DFT results

formula & symmetry & case & theory & specific surface energy [J/m^2] \\
\hline
MgTaN$_{2}$ & I4$_{1}$/amd & (001) facet & r²SCAN & 1.34 \\